Simulation summary

According to PBEsol (partly with r2SCAN force constants) + T-matrix and Boltzmann transport, Ca on Si's site in beta-Si3N4 (space group P63/m) (charge -2, no free-carrier scattering, 1e20 defects/cm³, averaged over directions) (remark: the same calculation in r2SCAN missed its lab check on dopants that give free carriers; the defect's scattering is probably a little low; this method makes the pure crystal's conductivity far too high) has an increase in thermal resistivity at room temperature of 15 m K/kW.